Y<sub>4</sub>O<sub>4</sub>S<sub>3</sub> (No. 38); r2SCAN+rVV10; incompressibility 105 GPa
CCl<sub>2</sub>F<sub>2</sub> (dichlorodifluoromethane) (No. 43); r2SCAN+D4; incompressibility 7 GPa
Ta<sub>8</sub>Tc (No. 139); r2SCAN+rVV10; incompressibility 219 GPa
hexagonal NaSc3Se4 (P63/mmc); r2SCAN meta-GGA; incompressibility 62 GPa
Ca<sub>4</sub>Ni<sub>2</sub>RuC<sub>5</sub> (No. 12); r2SCAN meta-GGA; incompressibility 88 GPa
YPd<sub>2</sub>Al<sub>3</sub> (No. 191); r2SCAN meta-GGA; incompressibility 124 GPa
Y<sub>12</sub>Co<sub>6</sub>Cu (No. 204); r2SCAN meta-GGA; incompressibility 50 GPa
Ta<sub>3</sub>VRu<sub>2</sub> (No. 65); r2SCAN meta-GGA; incompressibility 254 GPa
K2HgSiTe4 (I-42m); r2SCAN meta-GGA; incompressibility 19 GPa
BaCd (No. 221); r2SCAN+rVV10; incompressibility 24 GPa
GdCo<sub>2</sub>B<sub>2</sub> (No. 139); r2SCAN meta-GGA; incompressibility 152 GPa
orthorhombic NdRh2Al10 (Cmcm); r2SCAN meta-GGA; incompressibility 120 GPa